Crystal; Symmetry; System; Theory; Remark; Result
orthorhombic AgCCa₂; No. 63; -; DFT (r2SCAN); -; average volume per atom 21.8 A^3/atom
monoclinic Cd₄Mg₃S₆Se; No. 8; In substitutional on Cd (In_Cd) (site 1 of 4), 1 out of 8; hybrid DFT (HSE06); -; "computed widest DOS gap near the Fermi level E_F 2.286 eV; computed highest occupied to lowest unoccupied eigenvalue gap 0.000 eV"
Al2AsSb; Pm; Cd substituting for Al (site 5 of 6), 8.33% Cd; DD-RSH-CAM; doubtful; "computed widest DOS gap near the Fermi level E_F 0.418 eV; total spin magnetic moment of the cell 0.000 Bohr magnetons; maximum local spin moment 0.000 Bohr magnetons"
Hf2ZrFe6Al3; Immm; -; MACE-MPA-0 (machine-learned potential); -; average volume per atom 13.8 A^3/atom